Computed values

Q: What does r2SCAN meta-GGA give for the H interstitial at SiO2/4H-SiC interfaces on the two polar faces (2.0 Å into the amorphous SiO2 from interface 2, the C face, (000-1), of 4H-SiC against SiO2, bonded to 1 O at charge +1, bonded to 1 C at charge -1) (remark: one site in one model; shallow levels aren't counted; the H stays a proton, with its electrons on the stack's own atoms; its depth differs with its charge)?
A: The stable charge state at the VBM of 4H-SiC is 1 e and the stable defect charge in the n-type limit (EF = E_CBM) of 4H-SiC is -1 e.